DFT results

reaction IrCl(CO)3(g) → Ir(s) + 1/2 Cl2(g) + 3 CO(g) by optB88-vdW//rev-vdW-DF2 (remark: this method missed its lab check, putting depositions too far uphill) => electronic reaction energy 2.81 eV, reaction free energy with each gas at 1 bar (200 °C) 1.06 eV, reaction free energy with each gas at 1 bar (300 °C) 0.72 eV, reaction free energy with each gas at 1 bar (400 °C) 0.40 eV
deposition of MoSi₂(s) from Mo(CO)₆(g) and 2/3 Si₃H₈(g), releasing 6 CO(g) and 8/3 H₂(g) by optB88-vdW//rev-vdW-DF2 (remark: this method missed its lab check, putting depositions too far uphill) => electronic reaction energy 3.56 eV, reaction free energy with each gas at 1 bar (200 °C) -1.12 eV, reaction free energy with each gas at 1 bar (300 °C) -2.00 eV, reaction free energy with each gas at 1 bar (400 °C) -2.88 eV
reaction Rh(C2H4)2(acac)(g) + 3/4 CH3OH(g) → Rh(s) + 2 C2H4(g) + 3/2 C2H2(g) + 11/4 CO(g) + 7/2 H2(g), acac: acetylacetonate by RPBE//rev-vdW-DF2 (remark: this method missed its lab check, putting depositions too far uphill) => electronic reaction energy 6.89 eV, reaction free energy with each gas at 1 bar (200 °C) 0.25 eV, reaction free energy with each gas at 1 bar (300 °C) -0.90 eV, reaction free energy with each gas at 1 bar (400 °C) -2.05 eV
the reaction MoCp(CO)2(NO)(g) + 4/9 (CH3)2NNH2(g) → Mo(s) + 5/6 CpH(g) + 4/9 CH3NCH2(g) + 3/2 CO2(g) + 4/3 HCN(g) + 1/18 N2(g) by rev-vdW-DF2 (remark: this method missed its lab check, putting depositions too far uphill) => electronic reaction energy 0.45 eV, reaction free energy with each gas at 1 bar (200 °C) -1.59 eV, reaction free energy with each gas at 1 bar (300 °C) -1.97 eV, reaction free energy with each gas at 1 bar (400 °C) -2.36 eV